DFT results

r²SCAN+rVV10 with HSE06 band edges predicts that Fm-3m SrCl2(111)/F-43m InP(111)B has a barrier height for holes going from the film to the substrate of -4.20 eV and a barrier height for electrons going from the substrate to the film of 1.07 eV. r²SCAN+rVV10 with HSE06 band edges gives P63mc ZnS(10-10) [4H polytype]/P-4m2 InGaP2(001) [zincblende (100)] a barrier height for holes going from the film to the substrate of -0.944 eV and a barrier height for electrons going from the substrate to the film of 0.717 eV.